| Crystal | Symmetry | System | Functional | Remark | Result |
|---|---|---|---|---|---|
| hcp Hf | P63/mmc | -0.5% biaxial strain in the (10-10) plane | PET-MAD-S 1.6 (machine-learned potential) | - | total energy per atom referenced to zero strain 0.613 meV atom⁻¹; avg. in-plane stress (+ = tension) -0.855 GPa |
| GeGa2O4 | Ama2 | +2% biaxial strain in the (010) plane, other dimensions held | GFN1-xTB (tight binding) | - | total energy per atom referenced to zero strain 6.202 meV atom⁻¹; avg. in-plane stress (+ = tension) 3.062 GPa |
| monoclinic Cs2Al2P2S | C2/m | -1% biaxial strain in the (001) plane | DFT (r2SCAN) | - | total energy per atom referenced to zero strain 1.509 meV atom⁻¹; avg. in-plane stress (+ = tension) -0.878 GPa |
| tetragonal K2TeBr4I2 | I4/m | -3% biaxial strain in the (001) plane | PET-MAD-S 1.6 (machine-learned potential) | - | total energy per atom referenced to zero strain 3.897 meV atom⁻¹; avg. in-plane stress (+ = tension) -0.632 GPa |
| Mg2GaPN4 | Pmn21 | +0.8% biaxial strain in the (001) plane | DFT (PBEsol) | - | total energy per atom referenced to zero strain 1.491 meV atom⁻¹; avg. in-plane stress (+ = tension) 2.674 GPa |
| trigonal HfW2O8 | P-3m1 | +1.6% biaxial strain in the (0001) plane | rVV10 | doubtful: it relaxed to a cell whose proportions differ from the given one's by over 8% | total energy per atom referenced to zero strain 1.975 meV atom⁻¹; avg. in-plane stress (+ = tension) 1.163 GPa |
| trigonal TiSiC2 | P3m1 | -3% uniaxial strain along [0001], other dimensions held | DFT (PBEsol) | - | total energy per atom referenced to zero strain 6.184 meV atom⁻¹; applied uniaxial stress (σ > 0 for tension) -5.346 GPa |
| L12 Au3Cu | - | +2% biaxial strain in the (110) plane | hybrid DFT (HSE06) | - | total energy per atom referenced to zero strain 5.897 meV atom⁻¹; avg. in-plane stress (+ = tension) 3.440 GPa |
| ScAlN2 | P-4m2 | +2% biaxial strain in the (001) plane | WC | - | total energy per atom referenced to zero strain 4.649 meV atom⁻¹; avg. in-plane stress (+ = tension) 2.833 GPa |
| rhombohedral Cs4ZnP2 | R-3m | +1.6% biaxial strain in the (0001) plane, other dimensions held | SevenNet-l3i5+D3(BJ) (machine-learned potential) | - | total energy per atom referenced to zero strain 1.916 meV atom⁻¹; avg. in-plane stress (+ = tension) 0.424 GPa |
| ScIn2AlN4 | R-3m | +1.2% biaxial strain in the (0001) plane | DFT (PBEsol) | - | total energy per atom referenced to zero strain 4.282 meV atom⁻¹; avg. in-plane stress (+ = tension) 5.329 GPa |
| w-BN | - | -1% biaxial strain in the (11-20) plane | DFT (r2SCAN) | - | total energy per atom referenced to zero strain 4.255 meV atom⁻¹; avg. in-plane stress (+ = tension) -11.03 GPa |
| Hg3Zn5S5Se3 | P3m1 | +2.4% biaxial strain in the (0001) plane, other dimensions held | Stillinger-Weber (force field) | - | total energy per atom referenced to zero strain 13.51 meV atom⁻¹; avg. in-plane stress (+ = tension) 3.860 GPa |
| orthorhombic Li2H4O2BrI | Pmm2 | +0.5% uniaxial strain along [001] | SevenNet-0+D3(BJ) (machine-learned potential) | - | total energy per atom referenced to zero strain 0.034 meV atom⁻¹; applied uniaxial stress (σ > 0 for tension) 0.160 GPa |
| orthorhombic Cs2HgClBr3 | Immm | +1% biaxial strain in the (100) plane | PET-OMAD-S (machine-learned potential) | - | total energy per atom referenced to zero strain 0.767 meV atom⁻¹; avg. in-plane stress (+ = tension) 0.319 GPa |
| ZrAuIn | F-43m | -1.5% biaxial strain in the (111) plane | PET-OMat-S (machine-learned potential) | - | total energy per atom referenced to zero strain 6.193 meV atom⁻¹; avg. in-plane stress (+ = tension) -2.967 GPa |
| orthorhombic Hg4ZnSe2Te3 | Imm2 | +3% shear strain between [001] and [010] | rev-vdW-DF2 | - | total energy per atom referenced to zero strain 1.614 meV atom⁻¹; τ_shear 0.527 GPa |
| cubic InN | - | +2.4% biaxial strain in the (001) plane | PET-OMAD-S+D3(BJ) (machine-learned potential) | - | total energy per atom referenced to zero strain 6.697 meV atom⁻¹; avg. in-plane stress (+ = tension) 2.802 GPa |
| TiSnS4 | P3m1 | -2% biaxial strain in the (0001) plane | rVV10 | - | total energy per atom referenced to zero strain 8.617 meV atom⁻¹; avg. in-plane stress (+ = tension) -3.258 GPa |
| orthorhombic SnSiGe2 | Pmm2 | -0.8% uniaxial strain along [100] | hybrid DFT (HSE06) | - | total energy per atom referenced to zero strain 0.609 meV atom⁻¹; applied uniaxial stress (σ > 0 for tension) -1.013 GPa |
| monoclinic CdZn3Se2Te2 | Pm | -3.6% biaxial strain in the (010) plane | Stillinger-Weber (force field) | - | total energy per atom referenced to zero strain 25.16 meV atom⁻¹; avg. in-plane stress (+ = tension) -4.282 GPa |
| trigonal Sn2PtSe6 | P-31m | -0.75% biaxial strain in the (0001) plane | DFT-LDA | - | total energy per atom referenced to zero strain 1.032 meV atom⁻¹; avg. in-plane stress (+ = tension) -0.957 GPa |
| tetragonal Mg2AgInSe4 | I-42m | -0.75% biaxial strain in the (100) plane | DFT (r2SCAN) | - | total energy per atom referenced to zero strain 0.412 meV atom⁻¹; avg. in-plane stress (+ = tension) -0.327 GPa |
| orthorhombic SiS | Cmc21 | +1% biaxial strain in the (010) plane | PBEsol+D3(BJ) | - | total energy per atom referenced to zero strain 1.387 meV atom⁻¹; avg. in-plane stress (+ = tension) 1.186 GPa |